First-principles data

Within PBEsol at r²SCAN's lattice, the Sn-C pair (Sn_Si–C_i) in diamond cubic Si (Fd-3m) (charge +1, Cs symmetry, local vibrational mode: the 2nd highest of 2) is found to have a harmonic mode frequency ω (64-site supercell, Brillouin zone sampled at one point) of 780 cm⁻¹.